amorphous SiO$_2$ after drying, with 1.4 free OH/nm² and exposed, strained Si centers, C atom (bonded to 3 H and C; one of 4 alike) of intact adsorbed Zr(NEtMe)4, adsorbate coverage of 0.69 per nm²
functional: PBEsol ΔSCF on r2SCAN+rVV10 geometries
remark: its lab check passed, but had no case like this; one small patch, and a learned potential made the glass; the surface is metastable, as it has a lower form; at best metastable, as a reacted form is lower
binding energy E$_b$ of the carbon 1s level with respect to the vacuum level of the surface without adsorbates (calibrated to one measured line): 290.12 eV

hydroxylated wurtzite ZnO(0001) (5.6 bridging OH/nm²), C atom (in C2H7O3Sn; bonded to 3 H and O; one of 2 alike) of the adsorbed product of the step O-Sn(OMe)3* + H2O → O-Sn(OH)(OMe)2* + MeOH (earlier: Sn(OMe)4 monomer binds at O-H and loses OMe as MeOH), adsorbate coverage of 0.92 per nm²
functional: r2SCAN ΔSCF on r2SCAN+rVV10 geometries
remark: its lab check passed, but had no case like this; the slab has an unscreened polarization field; the slab's own field lowers the top's lines by roughly 0.2 eV against the substrate's; the product may have lower forms
binding energy E$_b$ of the carbon 1s level with respect to the vacuum level of the surface without adsorbates (calibrated to one measured line): 289.47 eV

(001)Si/SiO$_2$ structure, added C atom (bonded to 3 H at 1.08 to 1.09 Å and 1 O at 1.42 Å; 4.8 Å into the amorphous SiO2 from the interface) at an O dangling bond (backed by one Si) with added CH3 (charge 0; 4.8 Å into the amorphous SiO2 from the interface) in a stack
functional: HSE06 ΔSCF
remark: atoms' shifts narrowly missed their lab check; one small model of the interface
C 1s peak position in binding energy (zero at the Si VBM, one-point experimental calibration): 285.85 eV

bare Mo(110), C atom (bonded to 2 H, N and C) of intact adsorbed HNEtMe, coverage 0.89 per nm²
functional: r2SCAN ΔSCF on r2SCAN+rVV10 geometries
remark: its lab check passed, but had no case like this
BE(C 1s) relative to the Fermi edge with single-line experimental calibration: 286.06 eV

bare Ta(110) slab, C atom (bonded to H and 2 C, and to 2 Ta of the surface; one of 5 alike) of intact adsorbed aniline, adsorbate coverage of 0.81 per nm²
functional: PBEsol ΔSCF on r2SCAN+rVV10 geometries
remark: its lab check passed, but had no case like this
BE(C 1s) relative to the Fermi edge with single-line experimental calibration: 285.25 eV

bare Cu(111) slab, C atom (bonded to O and Co; one of 2 alike) of intact adsorbed Co2(CO)8, adsorbate coverage of 1.14 per nm²
functional: r2SCAN ΔSCF on r2SCAN+rVV10 geometries
remark: its lab check passed, but had no case like this; at best metastable, as a reacted form is lower; a charge-transfer final state, so the main line may lie higher
BE(C 1s) relative to the Fermi edge with single-line experimental calibration: 286.67 eV

surface-hydroxylated (0001) α-Al$_2$O$_3$ (areal density of bridging OH = 15.3 nm⁻²), C atom (in a molecule with no bond to the surface; bonded to 3 H and C; one of 4 alike) of intact adsorbed Si(OEt)4, adsorbate coverage of 0.73 per nm²
functional: PBEsol ΔSCF on r2SCAN+rVV10 geometries
remark: its lab check passed, but had no case like this
binding energy E$_b$ of the carbon 1s level with respect to the vacuum level of the surface without adsorbates (calibrated to one measured line): 289.59 eV

bare W(110) slab, C atom (bonded to 2 H and C, and to 3 W of the surface) of intact adsorbed C2H4, adsorbate coverage of 0.88 per nm²
functional: r2SCAN ΔSCF on r2SCAN+rVV10 geometries
remark: its lab check passed, but had no case like this
BE(C 1s) relative to the Fermi edge with single-line experimental calibration: 284.54 eV

pristine anatase TiO$_2$(101), C atom (bonded to 3 H and C; one of 3 alike) of intact adsorbed GaEt3, adsorbate coverage of 0.86 per nm²
functional: HSE06 ΔSCF on r2SCAN+rVV10 geometries
remark: its lab check passed, but had no case like this
binding energy E$_b$ of the carbon 1s level with respect to the vacuum level of the surface without adsorbates (calibrated to one measured line): 289.56 eV

bare (100) face of diamond, reconstructed 2×1 with symmetric dimers, surface C atom (bonded to 3 C, and to C of the adsorbate; level with the adsorbate-free surface's top heavy atom) beside reacted acetic acid (split into C2H3O2 (on C) and H (on C)), adsorbate coverage of 0.99 per nm²
functional: PBEsol ΔSCF on r2SCAN+rVV10 geometries
remark: other products may be lower
binding energy E$_b$ of the carbon 1s level with respect to the vacuum level of the surface without adsorbates (calibrated to one measured line): 290.52 eV
C 1s core-level shift with respect to the substrate line: -0.54 eV

HfO$_2$(001) (monoclinic, clean surface), C atom (bonded to 2 H, C and Al, and to Hf of the surface) of intact adsorbed AlEt3, adsorbate coverage of 0.95 per nm²
functional: HSE06 ΔSCF on r2SCAN+rVV10 geometries
remark: its lab check passed, but had no case like this; the surface is metastable, as it has a lower form; at best metastable, as a reacted form is lower
binding energy E$_b$ of the carbon 1s level with respect to the vacuum level of the surface without adsorbates (calibrated to one measured line): 289.41 eV

O-covered Pt(111) (0.25 ML, fcc sites, 2×2), C atom (in C10H9Ru; bonded to H, 2 C and Ru; one of 9 alike) of the adsorbed product of the step RuCp2 → C10H9Ru* + H* (RuCp2 dissociates at a C-H bond of a ring), adsorbate coverage of 0.94 per nm²
functional: RPBE ΔSCF on r2SCAN+rVV10 geometries
remark: its lab check passed, but had no case like this; the program warned about the relaxation's electronic state; the product may have lower forms
BE(C 1s) relative to the Fermi edge with single-line experimental calibration: 284.89 eV

clean (10-10) surface of β-Si$_3$N$_4$, C atom (in C3H9Si; bonded to 3 H and Si; C-Si 1.88 Å) of reacted SiMe3Cl (split into C3H9Si (on N) and Cl (on Si)), adsorbate coverage of 0.76 per nm²
functional: r2SCAN ΔSCF on r2SCAN+rVV10 geometries
remark: its lab check passed, but had no case like this; other products may be lower
binding energy E$_b$ of the carbon 1s level with respect to the vacuum level of the surface without adsorbates (calibrated to one measured line): 289.56 eV

O-covered Ir(111) (0.25 ML, fcc sites, 2×2), C atom (bonded to 3 H and C) of intact adsorbed HNEtMe, adsorbate coverage of 0.98 per nm²
functional: r2SCAN ΔSCF on r2SCAN+rVV10 geometries
remark: its lab check passed, but had no case like this; the hole is probably overscreened in this small cell
BE(C 1s) relative to the Fermi edge with single-line experimental calibration: 284.98 eV

bare MgO(100), C atom (in a molecule with no bond to the surface; bonded to 2 H and 2 C; one of 2 alike) of intact adsorbed Ru(EtCp)2, coverage 0.71 per nm²
functional: HSE06 ΔSCF on r2SCAN+rVV10 geometries
remark: its lab check passed, but had no case like this
binding energy E$_b$ of the carbon 1s level with respect to the vacuum level of the surface without adsorbates (calibrated to one measured line): 289.88 eV

bare Al(111) slab, C atom (bonded to H, O and 2 C) of intact adsorbed AlMe2(OiPr), adsorbate coverage of 0.91 per nm²
functional: PBEsol ΔSCF on r2SCAN+rVV10 geometries
remark: its lab check passed, but had no case like this
BE(C 1s) relative to the Fermi edge with single-line experimental calibration: 286.72 eV